We ran DFT-PBEsol on InP3O9 [Cc, No. 9] and found that its theoretical VBM–CBM gap is 4.7 eV. In experiments on InP3O9 (phase not stated), the band gap is 5.6 eV.